Simulation summary

The band of the rock of CH3 bonded to Sn (the lower in wavenumber of 2 such; 2 modes per cell) at the reacting site after the step O-SnMe3* + H2O → O-SnMe2(OH)* + CH4 (earlier: SnMe4 binds at O-H and loses Me as CH4) on OH-terminated amorphous InGaZnO4 (6.9 OH nm⁻²) (1.2 nm² per periodic cell) was studied in rev-vdW-DF2 (remark: not checked against measurements; one small patch, and a learned potential made the glass; the product may have lower forms), where its IR intensity per cell from the dynamic dipole normal to the surface equals 5.6 km/mol. Bi solute in tungsten carbide (P-6m2) (chemical-potential range limited by precipitation of the pure elements or by vacancies forming spontaneously, without other compounds as competing phases) was studied in optB86b-vdW on r²SCAN geometries (remark: the same calculation in r2SCAN missed its lab check), where its W-rich equilibrium activation enthalpy of diffusion via V_W, with its most stable site as the zero of energy equals 9.73 eV, its equilibrium activation energy Q for diffusion via C vacancies in the W-rich limit, measured from its lowest-energy site equals 8.63 eV, its equilibrium activation energy Q for diffusion via W vacancies in the C-rich limit, measured from its lowest-energy site equals 9.23 eV and its C-rich equilibrium activation enthalpy of diffusion via V_C, with its most stable site as the zero of energy equals 10.10 eV. the SiHCl2–Cl bond-breaking step SiHCl3* → SiHCl2* + Cl* on Si-terminated TaSi2(10-12) with 7.9 CH3O nm⁻² preadsorbed (slab cell with a surface area of 1.53 nm²) was studied in rev-vdW-DF2 (remark: the layer has a lower arrangement that the search missed; the surface itself rearranges; counts from the reactant's rearranged layer; the top may be too high, as its layer is in a higher form than the reactant's; the search may have missed a lower arrangement of the layer; may include a further rebuilding of the surface; the barrier may be too low, as DFT didn't follow the whole path), where its silicon-chlorine distance in the activated complex (bond being broken) equals 2.71 angstrom, its ν‡ (magnitude of the imaginary frequency, fixed slab) equals 130 cm-1, its net adsorbate charge at the transition state from Bader analysis equals -0.85 e and its zero-point energy correction to the forward activation energy equals -0.07 eV. Within r²SCAN+rVV10, the etch step (*N)SiF3 + H2S(g) → *NH + SiF3(SH)(g) (H2S breaking the last Si-N back bond; once the site has reacted with 2 HF; the site also has a dative bond) on β-Si3N4(0001) slab capped with 6.0 NH2/nm² and 6.0 NH/nm² (A_cell = 1.50 nm²) (remark: the reference surface relaxed to a lower form) is found to have an energy of the highest occupied state of the initial slab, referenced to vacuum of -4.98 eV and a slab LUMO energy vs. vacuum before the reaction step of -0.92 eV. HCHO* → CH2* + O* on Ru(0001) with 1.9 chd per nm² (1.59 nm² cell, chd: 1,3-cyclohexadiene) was studied in harmonic transition-state theory on RPBE//rev-vdW-DF2, where its lg(k_fwd/s⁻¹) at 200 °C equals 3.8, its lg(k_fwd/s⁻¹) at 300 °C equals 5.5, its lg(k_fwd/s⁻¹) at 400 °C equals 6.6 and its log10(k_rev/s⁻¹) at 300 °C, per site at unit coverages equals -3.5. a slab model of the monoclinic HfO2 (111) surface (P21/c, free-standing, 6 cation layers) (2 substitutional Al (surface-layer Hf site) and 1 V_O per 49 Å² supercell, clean slab) was studied in r²SCAN+rVV10 (remark: not checked against measurements), where its mean change on doping in the bond vectors of cation layer 1, counted from the face near the dopants equals 0.67 angstrom, its mean change on doping in the bond vectors of cation layer 2, counted from the face near the dopants equals 0.13 angstrom, its mean change on doping in the bond vectors of cation layer 3, counted from the face near the dopants equals 0.03 angstrom, its mean change on doping in the bond vectors of cation layer 4, counted from the face near the dopants equals 0.01 angstrom, its mean change on doping in the bond vectors of cation layer 5, counted from the face near the dopants equals 0.01 angstrom and its mean change on doping in the bond vectors of cation layer 6, counted from the face near the dopants equals 0.01 angstrom. Iron at the dysprosium position in bixbyite Dy$_2$O$_3$ (site 8a, first coordination shell 6 × O, average site–O distance 2.28 Å) was studied in DFT-HSE06 (remark: a charge may not be stable; the carriers may be the host's own; this method missed its lab check), where its highest stable charge state equals 3 e. Within r²SCAN+rVV10//rev-vdW-DF2, the reaction Si3H8* → SiH3SiH2* + SiH3* on Si-terminated C54-TiSi2(111) precovered with 3.9 (Cp) per nm² (1.82 nm² cell) (remark: the same calculation in rev-vdW-DF2 missed its lab check on clean surfaces' barriers; it may split as it lands; the layer has a lower arrangement that the search missed; the saddle has no imaginary mode on a rigid slab; the layer rearranges into a higher form than its reference, and a lower one may exist; DFT didn't follow the whole path) is found to have a barrier height from the adsorbed reactant to the transition state of 2.52 eV. Within HSE06 ΔSCF on r²SCAN+rVV10 geometries, a surface Hf atom (bonded to 5 O, and to O of the adsorbate; 0.8 Å below the adsorbate-free surface's top heavy atom) beside intact adsorbed CO2 on pristine (001) facet of m-HfO2 (areal coverage of 0.95 per square nanometer) (remark: its lab check passed, but had no case like this; the surface is metastable, as it has a lower form; less sure for a transition metal in a compound) is found to have a ΔE_B(Hf 4f7/2) relative to the substrate line of 0.15 eV. Within DFT-r2SCAN, a Ga atom (bonded to 4 O; 3.99 Å from the defect) at an O vacancy holding one H (charge -1; as H on metal; the missing O was bonded to 2 Ga and 1 Zn; nearest metals Ga at 1.6 Å, Ga at 1.6 Å, Zn at 2.3 Å, Ga at 2.9 Å and Ga at 3.1 Å) in amorphous ternary oxide containing gallium and zinc in a mole ratio of 5 to 1 (remark: such values missed their lab check; a learned potential made the glass; metals trap two of the electrons) is found to have a gallium-71 quadrupolar coupling C_Q of -15.4 MHz and an electric field gradient asymmetry parameter of 0.36. rock-salt MgO:Zr,Li with 2 Zr_Mg and 4 Li_Mg in 16 formula units (zero-stress geometry in C2/m, lowest-energy atomic arrangement found, axes chosen so that a_pc ≤ b_pc ≤ c_pc) was studied in DFT (LDA) (remark: the same calculation in PBEsol on the r2SCAN+rVV10 structure missed its lab check), where its ε_∞ along a equals 3.50, its optical dielectric constant along the b axis equals 3.47 and its ε_∞ (E ∥ c) equals 3.47. Within DFT-r2SCAN, planar-constrained hexagonal h-GaN with 4.17% of the cations replaced by Li and 4.17% by Nb (cell and ions relaxed to zero stress, single Ga44Li2Nb2N48 SQS cell) (remark: not checked against measurements) is found to have a lattice constant a of 3.312 angstrom and a lattice constant c of 4.746 angstrom. Within r²SCAN ΔSCF, an O atom (neighbours Ga at 1.84 Å (which has 4 O), Ga at 1.85 Å (4 O), Ga at 2.01 Å (5 O)) in amorphous ternary oxide containing gallium and zinc in a mole ratio of 1 to 1 (no defects, quench #4) (remark: not checked against measurements; a learned potential made the glass) is found to have an O 1s XPS binding energy shift vs. the mean over O atoms in the defect-free film of 0.39 eV. Zr hopping between interstitial positions in rutile tin dioxide (P4_2/mnm) (path: the lowest for long-range travel along one line, charge +4) was studied in DFT-r2SCAN (remark: a rival form or path lies close; not checked against measurements), where its migration barrier at a hydrostatic volumetric strain of -1.5% equals 1.316 eV, its migration barrier at a hydrostatic volumetric strain of +1.5% equals 1.257 eV, its migration energy at -2% biaxial strain in the (001) plane equals 1.523 eV, its migration energy at +2% biaxial strain in the (001) plane equals 0.999 eV, its E_m under [100] uniaxial stress at -1% strain (most favourable orientation) equals 1.433 eV and its E_m under [100] uniaxial stress at +1% strain (most favourable orientation) equals 1.378 eV. C-site B adjacent to Si-site Al (B_C–Al_Si) in 4H-silicon carbide (4H phase, S = 1/2 center at the Si h site and C k site, net charge -1 e, local symmetry close to Cs) was studied in r²SCAN on HSE06 geometries, where its total aluminum spin population equals 0.14 electrons, its total boron spin population equals 0.46 electrons, its total carbon spin population equals 0.32 electrons and its total silicon spin population equals 0.07 electrons. Within LDA on r²SCAN+rVV10 geometries, a free-standing (100) film of 6 cation layers cut from polar orthorhombic (Pca21) Hf0.5Zr0.5O2 (polar axis c, Hf and Zr in alternate planes, 1×2 cell, bare, doped with 2 Ga for Hf and 1 O vacancy per 51 Å² cell, dopants in the outermost cation layer at the face with the lower vacuum level before doping) (remark: not checked against measurements; the doped film is only metastable) is found to have a Ga solution energy with β-Ga2O3 as the Ga source and monoclinic HfO2 as the sink of -0.314 eV per Ga and a doping-induced change in the vacuum-level step (face with the higher undoped vacuum level minus face with the lower) of -0.23 eV.